Computed values

Formula & Symmetry & System & Theory & Remark & Result \\
\hline
ζ-diniobium pentoxide & - & Re_Nb & DD-RSH-CAM & a charge may not be stable & emission FWHM at room temperature for hole capture in charge state +1 0.79 eV \\
atomic I adsorbed on Rh(111) precovered with 11.9 F per nm² & - & 1.01 nm² cell & optB88-vdW//rev-vdW-DF2 & the same calculation in rev-vdW-DF2 missed its lab check on clean surfaces & surface binding energy of the adsorbate, Eb (negative if bound) -2.34 eV; change in adsorption energy relative to the clean surface (positive = weaker binding) 0.97 eV \\
vapor-phase ligand metathesis of RuH3F2 with SiH4 giving RuH4F and SiH3F & - & - & PBE0-D3(BJ)//ωB97X-D3(BJ) & not checked against measurements & ΔHr(T = 298 K) -125.9 kJ/mol \\
4H-carborundum & P63mc, hexagonal & N_i–Si_C center, 4H polytype, charge +1, C1 symmetry, local vibrational mode: the 2nd highest of 5, in a phonon gap & DFT-r2SCAN & - & fractional contribution to the mode kinetic energy from a C neighbour 2.10 Å away from the Si of the defect 0.33; mode kinetic energy fraction on the defect Si 0.13; fraction of the mode's kinetic energy on a nearby C atom 0.08; E_kin(atom)/E_kin(mode) for one Si at 2.10 Å from the defect Si 0.06; fractional contribution to the mode kinetic energy from a Si neighbour 1.69 Å away from the N of the defect 0.03 \\
bare RuO2(110) & - & ordered monolayer of the thiol C4H10S (R-SH → RS* + H*, R = butyl, H* on a surface anion), 5.1 molecules per nm², 2 per cell & optB88-vdW on rev-vdW-DF2 geometries & this kind of calculation missed its lab check; r2SCAN+rVV10's magnetism here may be an artefact; such changes were mostly too negative; noisy by about 0.05 eV; without spin, though the layer may be magnetic & work-function modification Δϕ due to the coating -2.22 eV \\
Sc(NH2)Br2 + NH3 → Sc(NH2)2Br + HBr (gas-phase protonolysis) & - & - & collision-limit rate theory on PBE0-D3(BJ)//ωB97X-D3(BJ) & the same calculation in ωB97M-V missed its lab check on rates; no saddle was found, and the real rate may be far lower; the pair may be trapped as a complex & log10 of an upper limit on the rate constant (cm³ molecule⁻¹ s⁻¹) at 100 °C in the high-pressure limit -24.8; log10 of an upper limit on the rate constant (cm³ molecule⁻¹ s⁻¹) at 200 °C in the high-pressure limit -21.4; log10 of an upper limit on the rate constant (cm³ molecule⁻¹ s⁻¹) at 300 °C in the high-pressure limit -19.2; log10 of an upper limit on the rate constant (cm³ molecule⁻¹ s⁻¹) at 400 °C in the high-pressure limit -17.6 \\
wurtzite GaN & P63mc & Li on Ga's site next to interstitial Be, charge +1, spin 1/2, about Cs symmetry, nucleus: Be with 3 N at 1.62 to 1.75 Å and 1 Li at 1.93 Å, part of the defect, 3.0 Å from the atom with the most spin & DFT-HSE06 & - & principal ⁹Be hyperfine coupling smallest in magnitude -0.37 MHz; principal ⁹Be hyperfine coupling of middle magnitude 0.55 MHz; largest-magnitude principal ⁹Be hyperfine value 0.63 MHz \\
aqueous-phase acidic Si–Cl hydrolysis with H3O⁺ in a Si(SiH3)3–Cl cluster representing silicon after halogen etching & - & 1 extra explicit H2O, etchant concentration 1 mol/L, direct, adduct-free & ωB97M-V/C-PCM//B3LYP-D4 & this method missed its lab check; a structure keeps a stray imaginary mode; with so few waters the separated reactants lie too high, so the etchant seems too reactive & Gibbs free energy change from the separated reactants to the product complex at 25 °C 79.5 kJ/mol \\
hexagonal lanthanum sesquioxide & P-3m1, trigonal & Zr_La–N_O center, charge +3, spin 1/2, on the O site with 4 La at a mean 2.39 Å, about C1 symmetry, nucleus: O with 1 Zr at 2.17 Å and 3 La at 2.38 to 2.47 Å, 2.81 Å from the atom with the most spin & DD-PBE0 on HSE06 geometries & - & ¹⁷O isotropic hyperfine coupling constant -6.77 MHz; A_dip(¹⁷O) (A∥ = A_iso + 2A_dip) -3.61 MHz; eQV_zz/h at the ¹⁷O nucleus 1.03 MHz; site spin magnetisation (Voronoi-cell integration) 0.021 electrons \\
Ti2CN & I41/amd, tetragonal & Y_Ti, ordered alloy & RPBE on r²SCAN geometries & not checked against measurements & solution energy of Y relative to bulk Y and bulk Ti 2.18 eV \\
amorphous phase of In-Ga-Zn-O with 1:4:1 cation stoichiometry & - & O atom (neighbours Ga at 1.84 Å (which has 4 O), Ga at 1.88 Å (5 O), Ga at 1.93 Å (5 O)), melt-quench model no. 8, without defects, 1 eV smearing, energy calibration from the experimental ZnO peak position & r²SCAN with a full core hole & such values missed their lab check; a learned potential made the glass & O K-edge XANES onset energy at σ = 0.25 Mb 533.11 eV; absorption-weighted mean photon energy ⟨E⟩ at the O K edge from 528 to 548 eV 539.09 eV; X-ray absorption peak energy Ep (O K edge, 1st of 2 peaks) 535.4 eV; energy of the 2nd of 2 peaks in the O K-edge XANES 539.0 eV \\
Ru(0001) with 1 ML of H in fcc sites & - & C atom (in a molecule with no bond to the surface; bonded to 3 H and C; one of 2 alike) of intact adsorbed SiMe3(NEt2), surface coverage 0.99 nm⁻² & RPBE ΔSCF on r²SCAN+rVV10 geometries & not checked against measurements; at best metastable, as a reacted form is lower & core-level C 1s binding-energy shift (relative to C bonded to 3 H and C in gaseous SiMe3(NEt2), after adding the adsorbate-free surface's work function) -1.12 eV \\
zinc blende SiGe & F-43m, cubic & Mn_Si, an ordered alloy, charge +1, spin 1, about Td symmetry, nucleus: Ge with 4 Si at 2.40 to 2.41 Å, 6.07 Å from the atom with the most spin, mean of 12 alike & DD-PBE0 on HSE06 geometries & may be spin-contaminated; the isotropic part lacks core polarization & a_iso(⁷³Ge) -0.10 MHz; ⁷³Ge axial hyperfine parameter b (defined by A∥ = a + 2b) 0.60 MHz \\
co-substituted layered hexagonal Al0.75Sc0.25N (no buckling allowed) with Ca at a cation fraction of 2.08% and O at an anion fraction of 2.08% & - & fully relaxed, single Al35Sc12CaN47O SQS & r²SCAN+rVV10 & not checked against measurements & a-axis length 3.406 angstrom; unit-cell parameter c 4.268 angstrom \\
Si2H6* → SiH3SiH2* + H* on I-precovered, Si-terminated NbSi2(10-12) (5.2 I/nm²) & - & A = 1.53 nm² & rev-vdW-DF2 & not checked against measurements; the surface itself rearranges; an adsorbed state may be short-lived; the layer rearranges into a higher form than its reference, and a lower one may exist & reaction energy with each species adsorbed separately -0.65 eV \\
CH3CHOH on (111)-oriented iridium with a preadsorbed MeCp density of 1.9 × 10¹⁴ cm⁻² & - & A = 1.61 nm² & RPBE//rev-vdW-DF2 & the same calculation in rev-vdW-DF2 missed its lab check on clean surfaces; the clean surface's cell may differ in width & change in adsorption energy relative to the clean surface (positive = weaker binding) 0.30 eV \\